Computed values

TaW<sub>3</sub>Si<sub>8</sub> (C2/m), ε_[100] = +2%, uniaxial by DFT-LDA → density of states within about 0.4 eV of the Fermi energy 0.220 states/eV per atom
TiSn<sub>3</sub>S<sub>7</sub>Te (R3m) by DFT (PBE) → volume per atom 24.8 Å^3/atom